HSE06 hybrid DFT run on Y2PdAuAl4 (010) [Amm2, no. 38], 10.9 Å slab (remark: doubtful: it includes the strain energy of another functional's geometry) finished: surface formation energy = 1.5 J/m^2
r2SCAN meta-GGA run on ordered AlP0.25As0.5Sb0.25 (100) [I-42m, no. 121], 14.4 Å slab finished: surface formation energy = 1.2 J/m^2
DFT-LDA run on Ca2HfPbO6 [P21/c], (010) surface, 11.6 Å film (remark: doubtful: it includes the strain energy of another functional's geometry) finished: surface formation energy = 1.5 J/m^2
AM05 run on TaPt2 (110) [I4/mmm, no. 139], 9.5 Å slab (remark: doubtful: it includes the strain energy of another functional's geometry) finished: surface formation energy = 2.2 J/m^2